DFT results

La-Pd-Cd compound La2Pd2Cd (#127), neutral Cd_{Pd} defect, 30-atom cell, from the pure elements by r2SCAN (remark: doubtful: it includes the strain energy of another functional's geometry) → defect formation energy 1.55 eV
alumotantite (TaAlO4), neutral Va_{Ta} defect, 48-atom cell, from the pure elements by SevenNet-0 (machine-learned potential) → defect formation energy 17.43 eV
tungsten molybdenum sulfide W3MoS8 (#187), neutral Va_{S} defect (site 1 of 4), 48-atom cell, from the pure elements by PET-OMat-S+D3(BJ) (machine-learned potential) → defect formation energy 3.57 eV
YSe (I4/mmm), neutral Se vacancy, under -2% of biaxial strain in the (001) plane, 32-atom cell, Y-rich by PET-MAD-S 1.6 (machine-learned potential) → defect formation energy -0.36 eV
SnSi2Ge3 (#1), neutral Ge_{Sn} defect (site 2 of 2), 24-atom cell, from the pure elements by PET-OMat-S (machine-learned potential) → defect formation energy -0.25 eV
Ge3SiO8 (#71), neutral Va_{O} defect (site 1 of 3), 36-atom cell, from the pure elements by SevenNet-0 (machine-learned potential) → defect formation energy 4.70 eV
Al4PAs3 (Pmm2), neutral P vacancy, 32-atom cell, from the pure elements by LDA (remark: doubtful: it includes the strain energy of another functional's geometry) → defect formation energy 4.41 eV
hafnium tantalum carbide HfTaC2 (#123), neutral Hf_{Ta} defect, 32-atom cell, from the pure elements by rev-vdW-DF2 (remark: doubtful: it includes the strain energy of another functional's geometry) → defect formation energy -0.93 eV
potassium silver telluride KAgTe (#129), neutral Te_{Ag} defect, 24-atom cell, from the pure elements by revPBE (remark: doubtful: it includes the strain energy of another functional's geometry) → defect formation energy 2.07 eV
Ga3SbAs2 (P3m1), neutral Ga vacancy (site 1 of 6), 48-atom cell, from the pure elements by vdW-DF (remark: doubtful: it includes the strain energy of another functional's geometry) → defect formation energy 1.91 eV
Ge7Si3 (#44), neutral Va_{Ge} defect (site 2 of 4), 30-atom cell, Si-rich by PBEsol (remark: doubtful) → defect formation energy 2.55 eV
SrHfRu2Si2 (P4mm), neutral Hf vacancy, 24-atom cell, from the pure elements by PBE → defect formation energy 1.40 eV
β-BiAgSe2, neutral Ag_{Bi} defect, 28-atom cell, from the pure elements by PET-OMAD-S (machine-learned potential) → defect formation energy 1.19 eV
aluminum indium oxide AlInO3 (#161), neutral Va_{In} defect, 40-atom cell, from the pure elements by PBEsol → defect formation energy 8.19 eV
Na2LiN3O6 (Cm), neutral Na vacancy, 24-atom cell, from the pure elements by RPBE (remark: doubtful: it includes the strain energy of another functional's geometry) → defect formation energy 3.77 eV
Al3Ga2As3Sb2 (#1), neutral As_{i} defect, 30-atom cell, from the pure elements by PBEsol → defect formation energy 2.16 eV